Calculated properties

RPBE ΔSCF on r²SCAN+rVV10 geometries run on bare W(110), C atom (bonded to O and Ru, and to 2 W of the surface) of intact adsorbed RuCpEt(CO)2, coverage 0.88 per nm² (remark: not checked against measurements) finished: core-level C 1s binding-energy shift (relative to C bonded to O and Ru in gaseous RuCpEt(CO)2, after adding the adsorbate-free surface's work function) = -3.00 eV
PBEsol ΔSCF on r²SCAN geometries run on 4H-SiC in P63mc, Al on Si's site next to interstitial C, 4H polytype, charge -1, on the Si site with 4 C at 1.88 to 1.89 Å and the C site with 4 Si at 1.88 to 1.90 Å, atom: C with 1 C at 1.34 Å, 2 Si at 1.78 to 1.87 Å and 1 Al at 2.12 Å, part of the defect (remark: such values missed their lab check) finished: ΔEB(C 1s) relative to the perfect-crystal C site average = -0.51 eV